1. CrIrTiZn (F-43m): PBEsol+DMFT computed energy gap 0.0 eV
2. (100) Ag2AuIn surface (I-4m2), 8.3 Å film: DFT-HSE06 computed energy gap 0.0 eV